At the PBEsol on r²SCAN+rVV10 geometries level, a shorted capacitor of wurtzite AlN (0001) between Ru(0001) electrodes (8 cation planes thick, hcp Ru strained to fit the film, abrupt single-domain model, with 1 N added for each outermost cation at its top interface, polarized toward the top interface) (remark: not checked against measurements; includes any change in the interface's reconstruction) shows an energy of the N-enriched interface relative to the stoichiometric one (N2 reservoir at 0 K, no corrections) of -0.94 eV per N added.